DFT results

Within PBEsol, a (110) film of WMoPt4 (about 8 Å thick, with Fe for the outermost Mo) is found to have a spin polarisation in the vicinity of the Fermi level of -1.37 % and a largest on-site spin moment of 2.955 μB.
tetragonal Ti$_{2}$CrRh$_{2}$CoAl$_{2}$ (space group P$\bar{4}$m2, #115) was studied in mBEEF (remark: doubtful: the average over energy may be far from the value at the Fermi level itself, and can even change the other way), where its spin polarisation in the vicinity of the Fermi level equals -28.88 %.